crystal & symmetry & system & theory & remark & result & experiment \\
\hline
TaMgN2 & No. 62 & spin-paired calculation & r2SCAN & - & formation energy -1.34 eV/atom & - \\
In4Zn2HgSe9 & No. 1 & - & HSE06 & - & calculated least direct gap 1.66 eV & - \\
AlYbLiF6 & No. 163 & - & r2SCAN & - & volume 11.9 Å³/atom & - \\
MnCuNaSe2 & No. 156 & - & r2SCAN & - & density 4.79 g/cm³; energy above competing phases 12 meV/atom; cohesive energy 3.50 eV/atom & - \\
Pt5TiGe & No. 123 & - & r2SCAN & - & magnetic moment 0.00 μB/atom & - \\
SnAlInO4 & No. 12 & - & r²SCAN+rVV10 & - & calculated least direct gap 1.70 eV & - \\
W2LaN3 & No. 123 & compare: mixture & BEEF-vdW & - & formation energy in BEEF-vdW -0.803 eV per atom; spread of the formation energy over BEEF-vdW's ensemble 0.194 eV per atom; spread of the energy above the mixture of its competing phases 50 meV per atom; share of the ensemble in which it lies below the mixture of its competing phases 38 % & - \\
PdFe2S4 & No. 14 & - & HSE06+D3 & - & volume 18.9 Å³/atom & - \\
Mo3SnSiN5 & No. 166 & - & r²SCAN+rVV10 & - & formation energy -0.61 eV/atom & - \\
GaLiTe2 & No. 122 & - & r²SCANh & - & calculated band gap 1.62 eV & GaLiTe2 (chalcopyrite, I-42d): band gap 2.31 eV \\
calcite-type VBO3 & R-3c & u: 8.1, double counting: following, bands: pbesol, kelvin: 600 & PBEsol+DMFT at 600 K with U = 8.1 eV & - & magnetic ions' share of the states at the poorer edge of the gap by DMFT, taken as 0 if there is no gap or a wide band sets it 89 % & - \\
Mn2NdLaAs2Te2 (001) & No. 11 & - & r²SCAN+rVV10 & 4f levels left out & ionization potential 5.46 eV & - \\
Sc3Se5 & No. 12 & - & r²SCAN+rVV10 & - & density 4.58 g/cm³; energy above competing phases 36 meV/atom; cohesive energy 5.09 eV/atom & - \\
BiTlO4 & No. 14 & - & r2SCAN & - & formation energy -0.84 eV/atom & - \\
NiZnSb2O5 & No. 14 & - & r²SCAN+U+rVV10 & - & volume 16.1 Å³/atom & - \\
Sn2Ge (011) & No. 12 & - & r2SCAN & - & surface energy 0.78 J/m2 & - \\
AlCdCuS3 & No. 8 & - & r2SCAN & - & shear modulus 28 GPa; Young's modulus 74 GPa & - \\
InGdO2 & No. 166 & - & r2SCAN & - & magnetic moment 0.00 μB/atom & - \\
Sn3Sr3N4 & No. 5 & spin-paired calculation & r2SCAN & - & density 5.15 g/cm³; cohesive energy 3.91 eV/atom; states at Fermi level 0.016 per eV per atom & - \\
Au2GeMoO6 & No. 11 & - & r2SCAN & - & density 7.77 g/cm³; energy above competing phases 130 meV/atom; cohesive energy 4.61 eV/atom & - \\
WMn2O4 & No. 227 & - & r²SCAN+U & - & shear modulus 26 GPa; Young's modulus 73 GPa & - \\
ZnV4Si3 & No. 146 & - & r2SCAN & - & largest atomic moment 0.75 μB; magnetisation 0.00 T; size of the spin polarisation at Fermi level 0.00 %; lead of parallel spins over the best other order -8 meV per magnetic atom & - \\
Pd5As3 & No. 11 & - & r²SCAN+rVV10 & - & density 9.72 g/cm³; energy above competing phases -1 meV/atom; cohesive energy 4.31 eV/atom; states at Fermi level 0.37 per eV per atom & - \\
Hf2PdO6 & No. 29 & - & r2SCAN & - & density 9.26 g/cm³; energy above competing phases 48 meV/atom; cohesive energy 6.40 eV/atom & - \\
V3GaC2 & P63/mmc & - & r2SCAN & - & formation energy -0.60 eV/atom & - \\
Co2FeB (011) & No. 62 & - & r2SCAN & - & surface energy 2.67 J/m2 & - \\
Ta5C3 & Cm & - & r2SCAN & - & density 14.82 g/cm³; energy above competing phases -2 meV/atom; cohesive energy 8.54 eV/atom; states at Fermi level 0.24 per eV per atom & - \\
Ru3CuO12 (01-12) & No. 161 & - & r²SCAN+U & - & surface energy 0.07 J/m2 & - \\
PdBa2O3 & No. 71 & - & G₀W₀@r²SCAN, before the exciton & - & calculated band gap by G0W0, before the exciton 1.76 eV & - \\
Sc3TiMnP5 & P4/nmm & - & r²SCAN+rVV10 & - & density 3.64 g/cm³; energy above competing phases 123 meV/atom; cohesive energy 5.16 eV/atom; states at Fermi level 0.28 per eV per atom & - \\
Zn2CdTeSe2 (33-1) & No. 9 & - & r²SCAN+rVV10 & - & surface energy 0.48 J/m2 & - \\
BiSi2O4 & C2 & - & r²SCAN+rVV10 & - & magnetisation 0.00 T; size of the spin polarisation at Fermi level 0.00 %; lead of parallel spins over the best other order -7 meV per magnetic atom & - \\